Hf3Ta2WN6 in P-6, +1.2% uniaxial strain along [1-100] by DFT-PBE → density of states within about 0.4 eV of the Fermi energy 0.232 states/eV per atom, strain energy 1.945 meV atom⁻¹, σ (uniaxial, tension positive) 4.511 GPa